According to PBEsol on HSE06 geometries, the Ti(Al)-Sc(Al) complex in wurtzite AlN in P6_3mc (charge 0, spin 1/2, about Cs symmetry, nucleus: Al with 4 N at 1.87 to 1.89 Å, 3.23 Å from the atom with the most spin, mean of 2 alike) has a ²⁷Al quadrupolar coupling constant of -2.22 MHz and a Voronoi spin population of the atom of 0.006 electrons.

According to PBEsol on HSE06 geometries, Y on Al's site next to Zr on Al's site in alpha-Al2O3 in R-3c (charge 0, spin 1/2, about C3 symmetry, nucleus: Al with 6 O at 1.82 to 1.99 Å, 2.91 Å from the atom with the most spin, mean of 3 alike) has a ²⁷Al quadrupolar coupling constant of 3.46 MHz and a Voronoi spin population of the atom of 0.003 electrons.